{"compound": "H at the Σ9 symmetric tilt grain boundary with [1-10] tilt axis and (221) habit plane in fcc Ir", "system": "one solute atom per 0.89 nm²", "method": "r2SCAN meta-GGA", "remark": "this method missed its lab check", "energy change on moving the solute from an interstitial site in bulk Ir to the most stable segregation site [eV]": -0.88}
{"compound": "boron at the coincidence-lattice interface of iridium (111) with the titanium-terminated (111) face of TiN", "system": "one solute atom per 1.02 nm², matched at 16:13 surface cells, rotated by 13.9°, TiN strained by 0.8% and 0.8%", "method": "RPBE", "remark": "not checked against measurements; an idealized interface, with no sites tried inside the TiN", "energy change on moving the solute from an interstitial site in bulk Ir to the most stable segregation site [eV]": -0.76}